{"compound": "diamond-cubic Ge", "space_group": "Fd-3m", "system": "interstitial As, with the pure elements as reservoirs", "method": "r2SCAN with HSE06 band edges", "remark": "an unsure finite-size correction; a lower state may be missing; not checked against measurements", "defect formation energy with EF halfway between the VBM and CBM [eV]": 3.88, "equilibrium charge state for a mid-gap Fermi level [e]": 0.00}
{"compound": "the reaction CH2C* → CHC* + H* on Al/Ir-terminated IrAl(110)", "method": "r2SCAN+rVV10//rev-vdW-DF2", "remark": "the same calculation in rev-vdW-DF2 missed its lab check", "activation energy from the adsorbed reactant [eV]": 0.98}